Calculated properties

When the (100) surface of collapsed tetragonal CaFe2As2 (I4/mmm) (7.9 Å film) is calculated with PBEsol (remark: doubtful), the density of states within about 0.2 eV of the Fermi level is 1.156 states/eV per atom. Experimentally, Nb0.4Mo0.6 (alloy, bcc, Im-3m) has a Debye temperature of 429 K (calorimetric). When Nb2Mo3 (C2/m) is calculated with PET-MAD-S 1.6 (machine-learned potential), the shear modulus (Hill average) is 67.88 GPa, the Young's modulus (Hill average) is 177.8 GPa, the Poisson's ratio (Hill average) is 0.309, the longitudinal speed of sound in a polycrystal is 5.096 km/s, the transverse speed of sound in a polycrystal is 2.677 km/s and the elastic Debye temperature is 349.4 K. In the lab, MnS (α, Fm-3m) shows an ordered moment of 5 μB (for Mn, 4.2 K). When MnS (Cmc21) is calculated with r2SCAN+rVV10, the largest spin moment on one atom is 4.076 μB. When GaAl2P2As(100) surface (#44) (11.7 Å thick film) is calculated with HSE06@PBE, the computed smallest direct gap is 2.117 eV. We ran PBEsol on HfZrAlN3 (#5) and found that its lattice constant a is 5.393 Å, its lattice constant b is 9.427 Å, its lattice constant c is 3.051 Å, its density is 8.794 g/cm³, its mean distance to the nearest neighbour is 2.118 Å and its mean distance from Al to its 6 nearest neighbours is 2.116 Å. We ran r2SCAN on V_Mg (q = 0) (next to 4 Ga, 4 K and 6 Mg) in K2Mg3Ga3 (#160) (cell size N_atoms = 32) and found that its density of states within about 0.4 eV of the Fermi level is 0.337 states/eV per atom. When Sn_Al (next to 8 Al and 4 Ta) in TiTaAl6 (#123) (1 of 24 replaced) is calculated with PBE, the lattice constant a is 3.870 Å, the lattice constant c is 8.648 Å, the mean distance from the doped site to its 12 nearest neighbours is 2.904 Å and the change in volume per atom is 1.550 %. We ran PBE+D3(BJ) on V_W (q = 0) (next to 6 S) in ordered WS1.5Se0.5 (#156) (biaxial ε∥ = +1% on (0001), 24 atoms/cell) (remark: doubtful: the moment doesn't fit the electron count, so bands are partly filled on this k-mesh) and found that its net spin moment of the cell is 0.687 μB and its largest spin moment on one atom is 0.078 μB. We ran PBE on AgAuIn2N2I2 (#5) and found that its mean distance from Au to its 2 nearest neighbours is 2.091 Å. We ran HSE06@PBE on Pb2SnSe2Te(010) surface (#44) (9.3 Å thick film) and found that its ionization energy is 4.4 eV. When the (100) surface of PdNi4 (C2/m) (3.6 Å film) is calculated with PBEsol, the density of states within about 0.2 eV of the Fermi level is 2.044 states/eV per atom, the spin polarisation near the Fermi level is -77.56 % and the largest spin moment on one atom is 0.809 μB. We ran PBEsol on a slab model of the (110) surface of PdAu (slab thickness ca. 10 Å, Miller indices {100} referred to the underlying cubic lattice) and found that its computed band gap is 0.0 eV.